Calculations on Ga3Hf3Ru (Cmcm, No. 63) with DFT-r2SCAN yield a Bader volume averaged over Hf sites of 15.5 Å3, a Bader volume averaged over Ru sites of 21.0 Å3 and a Bader volume averaged over Ga sites of 18.4 Å3.
Calculations on O7PSr2V (Cm, No. 8) with DFT-r2SCAN yield a Bader volume averaged over Sr sites of 18.0 Å3, a Bader volume averaged over V sites of 7.7 Å3, a Bader volume averaged over P sites of 2.9 Å3 and a Bader volume averaged over O sites of 17.8 Å3.